1. Nb2SSe2 (space group P21/m): r2SCAN (remark: the magnetic order is undecided) largest atomic magnetic moment 0.09 Bohr magnetons, saturation magnetization 0.01 T, absolute spin polarisation at the Fermi level 6 %, energy by which FM order is favored over the best competing order 2 meV per magnetic atom